Calculated properties

Compound & Space group & Theory & Average volume per atom [Å3/atom] \\
\hline
Nb$_{8}$Si & C2/m & r²SCAN & 17.6 \\
TiRu$_{2}$O$_{7}$ & Pnma & r²SCAN+rVV10 & 10.5 \\
CuNiF8 & C2/c & r²SCAN & 11.2 \\
Ca$_{3}$SiSe$_{5}$ & Pnma & r²SCAN & 28.7 \\
TaCo$_{3}$CuAs$_{4}$ & Pm & r²SCAN+rVV10 & 14.8 \\
NiMo$_{2}$O$_{7}$ & Pc & r²SCAN+U+rVV10 & 11.3 \\
K$_{4}$Fe$_{3}$GaO$_{8}$ & P-4 & r²SCAN+U & 15.6 \\
Sc$_{6}$O$_{5}$ & C2/m & r²SCAN & 12.1 \\
YSbSe$_{4}$ & Cc & r²SCAN+rVV10 & 27.0 \\
LaGa$_{3}$O$_{6}$ & P2$_{1}$/c & r²SCAN & 12.3 \\
Ni2SeS & Pmma & r²SCAN+rVV10 & 14.9 \\
PrScSiO$_{5}$ & P-1 & r²SCAN & 12.8 \\